HSE06 on r²SCAN geometries (VASP) predicts that silicon substituting for carbon at a (0001) quadruple Shockley-type stacking fault, (4,4) in Zhdanov notation, in SiC (P6_3mc) (4H polytype, Zhdanov numbers counted towards the Si face, charge 0) (remark: not checked against measurements) has a stacking-fault segregation energy (site closest to the fault plane, bulk k-site reference, negative if favorable) of 0.031 eV and a segregation energy at the most favorable site near the fault (relative to the bulk cubic site, negative if bound) of 0.008 eV.

DFT (r2SCAN) predicts that substitutional Nb on the Ru site at the maximum of the generalized stacking fault energy (GSFE) curve for 1/3[1-100] slip on the (0001) plane in Ru (P6_3/mmc) (remark: not checked against measurements) has an E_seg at the site nearest the fault plane, negative for binding of -0.358 eV and a Δγ per 1% of sites (dilute random solution estimate) of -18.6 mJ/m².